First-principles data

[DFT (r2SCAN)] BaLa2Au (space group P4mm): ΔHf = -0.36 eV per atom